HISS run on interstitial-type H defect near the boundary of non-crystalline HfO2 on non-crystalline In3GaZn2O8, charge-dependent bonding (+1: 1 Hf + 1 O, -1: 2 Hf), 5.6 Å within a-HfO2 from interface 2 (remark: one site in one model; one charge is only metastable; the same calculation in HSE06 missed its lab check) finished: defect level (+1/-1) above EV of a-In3GaZn2O8 = 3.95 eV